First-principles data

Compound & System & Functional & Remark & Result \\
\hline
a-InZnO (In:Zn = 1:5) & In atom (bonded to 5 O; 3.34 Å from the defect) at an O vacancy (charge +2; the missing O was bonded to 1 In and 3 Zn; nearest metals Zn at 1.7 Å, Zn at 1.9 Å, Zn at 2.5 Å, In at 2.7 Å and Zn at 3.3 Å) & LAK on r²SCAN geometries & such values missed their lab check, which had only other elements; a learned potential made the glass; includes a lasting rearrangement of the glass & quadrupole coupling C_Q of ¹¹⁵In 134 MHz \\
elementary step *SiH2Br2 → *SiHBr2 + *H over Sc/Si-terminated ScSi(010) (lattice parameters ordered c < a < b) & - & rev-vdW-DF2 & this method missed its lab check; an adsorbate has partly split; it probably has a faster way to split; further bonds break past the saddle; the top lies below the separated reactants or products & activation barrier from the adsorbed reactant 0.58 eV \\